{"formula": "calcium thioaluminate", "sg": "Fd-3m", "xc": "PET-OMat-S (machine-learned potential)", "formation energy [eV per atom]": -1.3}